[HSE06 ΔSCF on r2SCAN geometries] amorphous oxide of Ga and Zn in the atomic ratio 1:5, Zn atom (neighbours O at 1.97 and 2.02 Å; H at 1.67 Å; nearest metal Ga at 2.70 Å; 1.67 Å from the defect) at an O vacancy with one H 2.5 Å away (charge -1; as H on metal; the missing O was bonded to 1 Ga and 3 Zn; the metals nearest to the vacant site are Ga at 1.6 Å, Zn at 1.6 Å, Zn at 1.7 Å, Zn at 2.5 Å and Ga at 3.2 Å) (remark: not checked against measurements; a learned potential made the glass; metals trap two of the electrons, and in HSE06 such forms are almost never as stable as charge +1; without the cell's charged background, about 0.2 eV higher per unit of positive charge): core-level Zn 2p binding-energy shift (relative to its element's mean in the defect-free film) = 0.44 eV